PBEsol predicts that a (100) film of TaSiP (about 8 Å thick (on the ordered crystal's own axes), with W for the outermost Ta) has a density of states within about 0.2 eV of the Fermi energy of 0.226 states/eV per atom.
r2SCAN-L gives intermetallic La2Pt8NiPd [P-6m2] a density of states within about 0.4 eV of the Fermi energy of 0.750 states/eV per atom and a ΔH_mix relative to LaPt4Ni (P6/mmm) and LaPt4Pd (P6/mmm) of 17.06 meV/atom.
PET-OMAD-S (machine-learned potential) gives lanthanum yttrium gallium selenide (LaY4GaSe4) [Cm] an arithmetic mean of the Voigt and Reuss shear moduli of 33.74 GPa, a VRH-averaged elastic modulus E of 87.39 GPa, a highest zone-center phonon frequency of the computed cell of 212.9 1/cm, a ΔH_mix relative to La5GaSe4 (I4/m) and Y5GaSe4 (I4/m) of 12.92 meV/atom, a Poisson's ratio νH in the Hill approximation of 0.295 and a polycrystalline P-wave velocity of 4.402 km/s.
r2SCAN gives I substituting for Te in Ge4S2SeTe [Cc] (1 in 4) (remark: doubtful: it includes the strain energy of another functional's geometry) a substitution energy of 0.8 eV.
r2SCAN predicts that intermetallic FrZnBi [P-6m2] has a volume of 40 Å^3/atom.
r2SCAN predicts that K substituting for Ag in Cs2AgBiCl6 double perovskite [Fm-3m] (1 in 4) (remark: doubtful) has a substitution energy of -2.8 eV.
r2SCAN predicts that FeIrO4 [I41md] has a length of lattice vector a of 6.211 Å and a lattice parameter c of 6.031 Å.
HSE06 gives the point defect Fe_Mn in intermetallic TiMo2Mn [F-43m] (1/8 substitution) a substitution energy of -0.7 eV.
r2SCAN predicts that Sb substituting for Se in Cd2SeTe [Pmc21] (1 in 8) has a total magnetic moment per cell of 1 μ_B and a largest on-site spin moment of 0.291 μ_B.
LDA predicts that intermetallic Pt3Cu5 [Cmmm] has a density of states within about 0.4 eV of the Fermi energy of 0.702 states/eV per atom.
HSE06 predicts that the (11-20) surface of RbTmO2 [R-3m] (3.4 Å film) has a largest on-site spin moment of 1.955 μ_B.
PET-OMat-S (machine-learned potential) predicts that Al7SiP6As2 [P1] (pair in the close arrangement) has a pair binding energy (negative = bound) of 0.673 eV.
HSE12s gives the point defect Sr_Ca (14-fold site) in intermetallic Ca2PdAu3In2 [P3m1] (1/8 substitution) a density of states within about 0.4 eV of the Fermi energy of 0.379 states/eV per atom.
r2SCAN+SOC gives the point defect C_S (4-fold site) in niobium sulfide (Nb3S4) [P63/m] (x_C = 12.5%) a density of states within about 0.4 eV of the Fermi energy of 0.387 states/eV per atom.
BLYP gives the point defect Ni_Sn^{0} (9-fold site) in intermetallic Ca2NiSn2 [C2/m] (calculated in a cell of 30 atoms) a density of states within about 0.4 eV of the Fermi energy of 0.587 states/eV per atom.
r2SCAN gives the (10-11) face of intermetallic CaSn2Bi2 [R-3m] (11.6 Å thin film) a density of states within about 0.2 eV of the Fermi energy of 0.417 states/eV per atom.